Simulation summary

Q: What does r2SCAN give for MgPt2Au in P4/mmm?
A: The minimum Mg–Pt interatomic distance is 2.82 Å and the minimum Pt–Au interatomic distance is 2.82 Å.

Task: estimate the r2SCAN result for BeCrNaS3 in Cmcm.
Answer: minimum Be–S interatomic distance 2.07 Å, minimum Cr–S interatomic distance 2.41 Å and minimum Na–S interatomic distance 2.91 Å

Q: What does r2SCAN give for Cr2NiPd9 in P4/mmm?
A: The minimum Ni–Pd interatomic distance is 2.71 Å, the nearest-neighbour spacing d(Pd–Pd) is 2.71 Å and the minimum Cr–Pd interatomic distance is 2.74 Å.

Q: What does r2SCAN give for Ag5F6Tl in C2/m?
A: The minimum Ag–F interatomic distance is 2.41 Å and the minimum Tl–F interatomic distance is 2.61 Å.

Task: estimate the r2SCAN+rVV10 result for ClNPa in Pmmn.
Answer: minimum Pa–N interatomic distance 2.26 Å and minimum Pa–Cl interatomic distance 2.81 Å

Task: estimate the r2SCAN result for Rh5Ge2Si in Pbam.
Answer: minimum Rh–Si interatomic distance 2.35 Å and minimum Rh–Ge interatomic distance 2.41 Å

Task: estimate the r2SCAN+U result for CuF6MgNi in P4_2nm.
Answer: minimum Cu–F interatomic distance 1.93 Å, minimum Mg–F interatomic distance 1.94 Å and minimum Ni–F interatomic distance 1.96 Å

Task: estimate the r2SCAN+U+rVV10 result for CaCl6K2Mn in R-3.
Answer: minimum Mn–Cl interatomic distance 2.53 Å, minimum Ca–Cl interatomic distance 2.69 Å and minimum K–Cl interatomic distance 3.11 Å